{"compound": "Ag1 La1 S1 Se2 Sr1", "space_group": "No. 63", "method": "r²SCAN+rVV10", "bulk modulus [GPa]": 52}
{"compound": "Ni6 Sb1 W1", "space_group": "No. 25", "method": "DFT (r2SCAN)", "bulk modulus [GPa]": 226}